ordered Sc₀.₅Al₀.₅N, (110) film, ≈8-Å-thick layer, film plane {100} in the underlying cubic frame by DFT-LDA → unit-cell edge length a 4.258 Å, lattice parameter b 4.276 Å, mean nearest-neighbour (NN) spacing 2.050 Å, distance between the outermost atomic planes 6.517 Å
2H-WSe2 in P63/mmc, V substituting for W, 1 in 8 by PBE+D3(BJ) → unit-cell edge length a 3.284 Å, unit-cell edge length c 12.65 Å, average of the 6 shortest interatomic distances from the doping site 2.486 Å, ΔV/V (per-atom volumes) -0.674 %
LiH in R-3m, Pb substituting for Li, under -2.4% of biaxial strain in the (111) plane, 1 in 16 by DFT (PBEsol) → unit-cell edge length a 2.747 Å, unit-cell edge length c 7.412 Å, average of the 6 shortest interatomic distances from the doping site 2.265 Å, ΔV/V (per-atom volumes) 6.322 %
CoMoSi in F4̄3m, no. 216, Pb atom occupying a Mo lattice site, substituted fraction x = 1/8 by DFT (PBEsol) → unit-cell edge length a 5.539 Å, average of the 4 shortest interatomic distances from the doping site 2.539 Å, ΔV/V (per-atom volumes) 2.874 %
AlGa₂InSb₄ in P3m1, no. 156 by DFT (PBE) → unit-cell edge length a 4.462 Å, unit-cell edge length c 14.70 Å
Nb₃Ta₃C₂B₄ in P3̄m1, no. 164, Cl atom occupying a C lattice site, substituted fraction x = 1/6 by r2SCAN meta-GGA → unit-cell edge length a 3.263 Å, unit-cell edge length c 15.89 Å, average of the 6 shortest interatomic distances from the doping site 2.581 Å, ΔV/V (per-atom volumes) 3.350 %
stannum indium sulfide in R3m, no. 160, P atom occupying a S lattice site (next to 2 In and 1 Sn), substituted fraction x = 1/16 by DFT (PBEsol) → unit-cell edge length a 7.522 Å, unit-cell edge length c 18.50 Å, average of the 3 shortest interatomic distances from the doping site 2.604 Å, ΔV/V (per-atom volumes) 0.183 %
ZrMgSb₂ in R3̄m, no. 166, S atom occupying a Sb lattice site, substituted fraction x = 1/14 by DFT (PBEsol) → unit-cell edge length a 3.994 Å, unit-cell edge length c 21.22 Å, average of the 6 shortest interatomic distances from the doping site 2.730 Å, ΔV/V (per-atom volumes) -2.275 %
WMoC2 in Pmm2 by DFT (PBEsol) → unit-cell edge length a 2.820 Å, lattice parameter b 2.897 Å, unit-cell edge length c 5.018 Å
SnSTe in P3m1, no. 156, N atom occupying a S lattice site (site 1 of 2), substituted fraction x = 1/8 by PBE+D3(BJ) → unit-cell edge length a 3.815 Å, unit-cell edge length c 12.08 Å, average of the 3 shortest interatomic distances from the doping site 2.196 Å, ΔV/V (per-atom volumes) -4.212 %
TaLi₅O₅ in C2/m, no. 12, F atom occupying an O lattice site (site 2 of 3), 20% F doping by DFT (PBE) → unit-cell edge length a 9.687 Å, lattice parameter b 4.074 Å, unit-cell edge length c 5.988 Å, average of the 6 shortest interatomic distances from the doping site 2.153 Å, ΔV/V (per-atom volumes) 2.868 %
NbSSe, sheet by DFT (PBEsol) → unit-cell edge length a 3.359 Å, mean nearest-neighbour (NN) spacing 2.500 Å, distance between the outermost atomic planes 3.228 Å, avg. distance from Se to its 3 NNs 2.596 Å
Sn₃Si₄ in R3m, no. 160, Al atom occupying a Sn lattice site (site 4 of 6), 16.7% Al doping by DFT (PBE) → unit-cell edge length a 4.147 Å, unit-cell edge length c 73.15 Å, average of the 4 shortest interatomic distances from the doping site 2.488 Å, ΔV/V (per-atom volumes) -3.109 %
InAgRbCsBr₆ in F4̄3m, no. 216 by DFT (PBEsol) → unit-cell edge length a 10.89 Å
FeCo in P6̄m2, no. 187 by DFT (PBE) → unit-cell edge length a 2.499 Å, unit-cell edge length c 4.200 Å, mass density 8.390 g/cm^3, mean nearest-neighbour (NN) spacing 2.499 Å, shortest nearest-neighbor distance 2.499 Å; vs experiment: FeCo (wairauite, Pm-3m): density 8.2 g/cm³
InGaP2 in Pmn21, under -2.25% of biaxial strain in the (001) plane by DFT (PBE) → unit-cell edge length a 3.953 Å, lattice parameter b 7.944 Å, unit-cell edge length c 5.845 Å
InGaAsSb in R3m, no. 160 by DFT (PBEsol) → unit-cell edge length a 4.316 Å, unit-cell edge length c 21.13 Å, mass density 5.573 g/cm^3, mean nearest-neighbour (NN) spacing 2.548 Å, shortest nearest-neighbor distance 2.453 Å
FeRuBi₂O₆ in R3, no. 146 by DFT (PBE) (remark: not the ground state) → unit-cell edge length a 5.663 Å, unit-cell edge length c 13.86 Å
Al₂InP₃ in P3m1, no. 156, Pb atom occupying an In lattice site, biaxially strained by -2.4% in the (0001) plane ({111} in cubic notation), substituted fraction 1/4 by DFT (PBEsol) → unit-cell edge length a 3.866 Å, unit-cell edge length c 9.987 Å, average of the 4 shortest interatomic distances from the doping site 2.621 Å, ΔV/V (per-atom volumes) 1.339 %
CeO2 in I41/amd by DFT (PBE) → unit-cell edge length a 4.318 Å, unit-cell edge length c 11.78 Å, mass density 5.206 g/cm^3, mean nearest-neighbour (NN) spacing 2.250 Å, shortest nearest-neighbor distance 2.250 Å; vs experiment: CeO2 (Fm-3m): density 7.216 g/cm³ (X-ray diffraction)
Ti, (0001) film, about 14 Å thick by DFT (PBE) → unit-cell edge length a 2.934 Å, mean nearest-neighbour (NN) spacing 2.779 Å, distance between the outermost atomic planes 11.39 Å
chalcopyrite cadmium germanium phosphide, Mg atom occupying a Cd lattice site, substituted fraction x = 1/8 by r2SCAN meta-GGA → unit-cell edge length a 5.763 Å, unit-cell edge length c 10.79 Å, average of the 4 shortest interatomic distances from the doping site 2.533 Å, ΔV/V (per-atom volumes) -0.292 %
Ga3Al9O17N in P1 by DFT (PBEsol) → unit-cell edge length a 6.416 Å, lattice parameter b 7.398 Å, unit-cell edge length c 7.463 Å
MoWTa in Fmm2, no. 42 by DFT (PBE) → unit-cell edge length a 3.210 Å, lattice parameter b 4.586 Å, unit-cell edge length c 13.55 Å, mass density 15.35 g/cm^3, mean nearest-neighbour (NN) spacing 2.741 Å, shortest nearest-neighbor distance 2.715 Å